Computed values

According to GGA-PBE, Al7As4Sb3 (space group R3m) (-0.5% biaxial strain in the (0001) plane) has an out-of-plane strain normal to (0001) of 0.244 %. At the DFT-LDA level, NiMn (space group R-3m) (under biaxial strain of +1.5% in the (0001) plane) shows an out-of-plane strain normal to (0001) of -0.787 %. At the GGA-PBE level, Li2RhPtGa4 (space group R-3m) (under biaxial strain of +1% in the (0001) plane) shows an out-of-plane strain normal to (0001) of -0.636 %. According to GGA-PBEsol, Ba4Nb2O9 (space group P63/m) (under biaxial strain of +0.8% in the (0001) plane) has an out-of-plane strain normal to (0001) of -0.857 %. At the GGA-PBEsol level, nitratine (NaNO3) (space group R-3c) (+0.75% biaxial strain in the (0001) plane) shows an out-of-plane strain normal to (0001) of -0.813 %. According to r²SCAN, LaLuSc2O6 (space group P-3m1) (under biaxial strain of +0.5% in the (0001) plane) has an out-of-plane strain normal to (0001) of -0.515 %. At the GGA-PBE level, Hf2Zr3N5 (space group R-3m) (under biaxial strain of +3% in the (0001) plane) shows an out-of-plane strain normal to (0001) of -2.365 %. According to GGA-PBEsol, quartz (SiO2) (space group P3121) (under biaxial strain of +1.2% in the (0001) plane) has an out-of-plane strain normal to (0001) of -0.145 %. At the GGA-PBEsol level, HfZr2Ti2N5 (space group R-3m) (under biaxial strain of -1.6% in the (0001) plane) shows an out-of-plane strain normal to (0001) of 1.273 %. According to GGA-PBEsol, 3R-CaSi2 (under biaxial strain of -1.2% in the (0001) plane) has an out-of-plane strain normal to (0001) of 0.486 %. According to r²SCAN, Ca6MgTl (space group R-3m) (under biaxial strain of +1.5% in the (0001) plane) has an out-of-plane strain normal to (0001) of -0.310 %. According to GGA-PBEsol, β-Ge3N4 (space group P63/m) (under biaxial strain of +1.2% in the (0001) plane) has an out-of-plane strain normal to (0001) of -0.555 %.